First-principles data

Within r²SCAN+U, TiCoNa2F8 (Cmmm, orthorhombic) is found to have a formation enthalpy of -3.11 eV per atom. Mg5Sc3 (Cmmm, orthorhombic) was studied in r2SCAN, where its formation enthalpy equals -0.03 eV per atom. AuPt4Ba2As3 (P-4m2, tetragonal) was studied in r2SCAN, where its formation enthalpy equals -0.73 eV per atom. Na6Zn(SO4)4·2H2O (P-1) was studied in r2SCAN, where its formation enthalpy equals -1.74 eV per atom. Ni6CrV (Pmm2, orthorhombic) was studied in r2SCAN, where its formation enthalpy equals -0.09 eV per atom. CsAlTe3 (P21/c) was studied in r²SCAN+rVV10, where its formation enthalpy equals -0.79 eV per atom. Within r2SCAN, Al2Ga4Zn5 (C2/m, monoclinic) is found to have a formation enthalpy of 0.06 eV per atom. CuFe2S4 (R3m) was studied in r2SCAN, where its formation enthalpy equals -0.44 eV per atom. FeNb6As2 (P-62m, hexagonal) was studied in r2SCAN, where its formation enthalpy equals -0.39 eV per atom. AlGaCoS4 (P4_122, tetragonal) was studied in r2SCAN, where its formation enthalpy equals -0.85 eV per atom. Rh2RuMg2Sc5 (P4/mbm, tetragonal) was studied in r2SCAN, where its formation enthalpy equals -0.52 eV per atom. Sc6Cu2In (Immm) was studied in r2SCAN, where its formation enthalpy equals -0.27 eV per atom. Within r2SCAN, PuGeON (Pmmn, orthorhombic) is found to have a formation enthalpy of -1.39 eV per atom. GaCuIrNb (F-43m, cubic) was studied in r2SCAN, where its formation enthalpy equals -0.39 eV per atom. CdBa2S2F2 (P-4m2, tetragonal) was studied in r2SCAN, where its formation enthalpy equals -2.71 eV per atom. Within r2SCAN, NbZr3 (Cmcm, orthorhombic) is found to have a formation enthalpy of 0.09 eV per atom. DyH2I (R-3m) was studied in r²SCAN+rVV10, where its formation enthalpy equals -1.07 eV per atom. Within r²SCAN+rVV10, ZrCsSe2F (P2_1/m, monoclinic) is found to have a formation enthalpy of -2.27 eV per atom. C26H34N2O4 (P-1, triclinic) was studied in r²SCAN+rVV10, where its formation enthalpy equals -0.15 eV per atom. Within r²SCAN+rVV10, Ca3BaSe4 (P6_3/mmc, hexagonal) is found to have a formation enthalpy of -2.31 eV per atom. Within r2SCAN, SnNi9Mn2 (P4/mmm, tetragonal) is found to have a formation enthalpy of -0.17 eV per atom. Within r²SCAN+rVV10, MnMo6Te6 (C2/m) is found to have a formation enthalpy of -0.29 eV per atom. Within r2SCAN, Al2AuNi2 (P4/mbm, tetragonal) is found to have a formation enthalpy of -0.47 eV per atom. W3V2Ti2 (R-3m, rhombohedral) was studied in r2SCAN, where its formation enthalpy equals -0.04 eV per atom.